Simulation summary

r2SCAN+rVV10 run on hydroxylated α-Al2O3(0001) surface with 15.3 bridging OH groups per nm², loss peak (mostly the O-H stretch of OH bonded to two Al; the lower in wavenumber of 2 such) in the infrared difference spectrum (after less before, reacting groups only, field normal to the surface, 20 cm-1 line width) of the step O-H* + Ru(EtCp)2 → O-Ru(EtCp)* + EtCpH, 1.4 nm² surface cell (remark: not checked against measurements; the product may have lower forms) finished: loss of infrared intensity per cell, expressed as that of a single line of equal height = 1.2 km/mol
r2SCAN+rVV10 run on α-cristobalite SiO2(101) with 4.9 single silanols per nm², loss peak (mostly the O-H stretch of hydrogen-bonded OH bonded to Si) in the infrared difference spectrum (after less before, reacting groups only, field normal to the surface, 20 cm-1 line width) of the step Zn-O-H* + Hf(NMe2)4 → Zn-O-Hf(NMe2)3* + HNMe2 (earlier: ZnMe2 binds at O-H and loses Me as CH4, then H2O replaces the grafted group's Me with OH, releasing CH4), 1.6 nm² cell (remark: not checked against measurements; the product may have lower forms) finished: loss of infrared intensity per cell, expressed as that of a single line of equal height = 300 km/mol